Simulation summary

* surface reaction CH3NCH2_ads → CH3NCH_ads + H_ads on single-crystal Mo(321): optB88-vdW//rev-vdW-DF2 (remark: the same calculation in rev-vdW-DF2 missed its lab check) forward barrier E_a,fwd, referenced to the adsorbed reactant 0.49 eV, E_TS relative to the gas-phase reactant -2.09 eV
* cyclo[CH2CH2CH2CH2CH]* → cyclo[CH2CH2CH2CHCH]* + H* on Ru(10-11): r2SCAN+rVV10//rev-vdW-DF2 (remark: the same calculation in rev-vdW-DF2 missed its lab check) forward barrier E_a,fwd, referenced to the adsorbed reactant 0.13 eV